Calculated properties

| compound | space group | case | theory | remark | result |
|---|---|---|---|---|---|
| CoCu$_6$Ni$_4$Ru | Cm, #8 | - | GGA-PBEsol | - | mean atomic volume 11 A^3/atom |
| La$_3$Pt$_8$Y | Cm, #8 | Hf replacing La (next to 4 La and 12 Pt), sublattice concentration 1/9 | GGA-PBEsol | - | energy of substitution 1.4 eV |
| Cl$_6$ReTl$_2$ | Fm$\bar{3}$m, #225 | - | HSE | not the ground state | calculated widest DOS gap near the Fermi level E$_F$ 2.673 eV; calculated energy gap between occupied and unoccupied states 2.673 eV; highest spin moment of any atom 2.101 μ_B |
| Ni$_5$Pd (11$\bar{2}$0) surface | P$\bar{3}$m1, #164 | thickness t = 7.6 Å | r²SCAN+rVV10 | doubtful: it includes the strain energy of another functional's geometry | γ$_{surf}$ 2.4 J m⁻² |
| AuPt$_2$Sn$_4$ | R$\bar{3}$m, #166 | In replacing Sn (6-fold site), sublattice concentration 1/16 | GGA-PBEsol | - | density of states within about 0.4 eV of the Fermi energy 0.338 states/eV per atom |
| lead(IV) sulfide (100) surface | Pnnm, #58 | thickness t = 10.8 Å | r²SCAN | - | calculated VBM–CBM gap 0.9 eV |
| Cu$_2$GaY$_2$ | C2/c, #15 | - | MACE-MPA-0 (machine-learned potential) | - | ΔE$_f$ -0.4 eV/atom |
| Fe$_5$O$_8$ (110) surface | C2/m, #12 | thickness t = 9.5 Å | GGA-PBEsol | - | density of states within about 0.2 eV of the Fermi energy 0.631 states/eV per atom; electron spin polarization in an energy window around E$_F$ -85.78 %; highest spin moment of any atom 3.558 μ_B |
| NbSe$_4$Y | C2/c, #15 | - | GGA-PBEsol | - | mean atomic volume 24 A^3/atom |
| SrFeO6I | P312 | neutral I interstitial, 27-atom cell | HSE | not the ground state | calculated widest DOS gap near the Fermi level E$_F$ 1.390 eV; calculated energy gap between occupied and unoccupied states 0.335 eV; cell spin magnetic moment 14 μ_B; highest spin moment of any atom 4.124 μ_B |
| Ga2AlInSe6 | Cm | - | SevenNet-0+D3(BJ) (machine-learned potential) | - | ΔE$_f$ -0.6 eV/atom |
| GeInLa$_3$ | Fmmm, #69 | - | OFR2 | doubtful: it includes the strain energy of another functional's geometry | ΔE$_f$ -0.7 eV/atom |
| In$_3$Te$_4$ | R$\bar{3}$m, #166 | Sn replacing In (site 1 of 2), sublattice concentration 1/12 | vdW-DF-C09 | doubtful | density of states within about 0.4 eV of the Fermi energy 0.247 states/eV per atom |
| BNTi$_2$ | Cmcm, #63 | - | DFT-LDA | - | density of states within about 0.2 eV of the Fermi energy 0.356 states/eV per atom |
| S$_4$Te$_2$W$_3$ | Cm, #8 | - | r²SCAN+D3(BJ) | - | hole effective mass (harmonic mean over directions) 0.829 m_0 |
| Sc$_4$Y (110) surface | I4/mmm, #139 | thickness t = 7.0 Å | rev-vdW-DF2 | - | workfunction 3.1 eV |
| Nb3V4Sn2 | P-3m1 | (11-20) surface, 4.5 Å film | GGA-PBEsol | - | workfunction 4.2 eV |
| CuInO3 | R3m | (11-20) surface, 6.8 Å film | GGA-PBEsol | - | calculated E$_g$^dir 0.296 eV |
| Y3Fe4Ga4 | I-42m | neutral Ga vacancy, 33-atom cell | r²SCAN | doubtful: the cells may differ in a second way, such as a distortion that only some of them made, so their differences needn't come from the stated change | cell spin magnetic moment 27.78 μ_B; highest spin moment of any atom 2.886 μ_B |
| In4GaAlN6 | R3, rhombohedral | neutral missing nitrogen atom (next to 1 Ga and 3 In), 24 atoms per supercell, pure elements as reference | SevenNet-l3i5 (machine-learned potential) | - | formation enthalpy 1.8 eV |
| HgS$_2$TeZn$_2$ | P3m1, #156 | - | HSE | - | calculated widest DOS gap near the Fermi level E$_F$ 0.764 eV; calculated energy gap between occupied and unoccupied states 0.764 eV |
| AuCa$_4$N$_2$Sn (110) surface | Amm2, #38 | thickness t = 5.7 Å | DFT-LDA | - | electron affinity (EA) 2.0 eV |
| BaGeIrSn (100) surface | P4/nmm, #129 | thickness t = 8.4 Å | GGA-PBEsol | doubtful | density of states within about 0.2 eV of the Fermi energy 0.410 states/eV per atom |
| Cu$_2$V (10$\bar{1}$0) surface | P6/mmm, #191 | thickness t = 7.2 Å | r²SCAN | - | density of states within about 0.2 eV of the Fermi energy 0.928 states/eV per atom |
| Al$_3$Ir | P6$_3$/mmc, #194 | - | GGA-PBEsol | - | density of states within about 0.4 eV of the Fermi energy 0.228 states/eV per atom |
| Pd$_4$Sb$_4$Ti$_3$ | I$\bar{4}$2m, #121 | - | r²SCAN | - | mean atomic volume 21 A^3/atom |
| O$_6$Ta$_2$Ti (001) surface | P4$_2$/mnm, #136 | thickness t = 8.9 Å | r²SCAN | - | electron affinity (EA) 3.6 eV |
| SiTiZr (100) surface | P4/nmm, #129 | thickness t = 9.4 Å | BEEF-vdW | - | workfunction 4.0 eV |
| PdPt$_3$Te$_8$ | C2/m, #12 | neutral Pd-on-Te antisite defect (site 3 of 3), pure-element reservoirs, 36-atom supercell | optB88-vdW | doubtful: it includes the strain energy of another functional's geometry | formation enthalpy 0.8 eV |
| PbSn2Se2Te | P3m1 | (11-20) surface, 6.5 Å film | GGA-PBEsol | - | IP 4.4 eV |
| WAl5 | P6322 | Ru substituting for W, 1 in 6 | DFT-LDA | - | density of states within about 0.4 eV of the Fermi energy 0.228 states/eV per atom |
| La$_3$Pd (110) surface | Cmcm, #63 | thickness t = 3.7 Å | GGA-PBEsol | - | γ$_{surf}$ 1.0 J m⁻² |